Computed values

Crystal	Symmetry	Case	Theory	Wavenumber below which vibrational modes carry 50% of the heat current [cm^-1]	Wavenumber below which vibrational modes carry 90% of the heat current [cm^-1]
triclinic AsO2 (arsenic dioxide)	P-1	temp. 300 K	r²SCAN+rVV10	50	169
monoclinic SrBeF4 (strontium fluoroberyllate)	P2_1/c	temp. 300 K	r²SCAN	52	236
L12 Pt3V	-	temp. 600 K	r²SCAN	75	150
L12 Ni3Ge	Pm-3m	temp. 300 K	r²SCAN	134	215
cubic V4MnSe8	F-43m	temp. 600 K	r²SCAN	40	70
orthorhombic CdLi2SiO4	Pmn2_1	temp. 300 K	r²SCAN	53	183
triclinic BaSi7P10	P1	temp. 300 K	r²SCAN	43	194
hexagonal Eu4OBr6	P6_3mc	temp. 300 K	r²SCAN+rVV10	25	94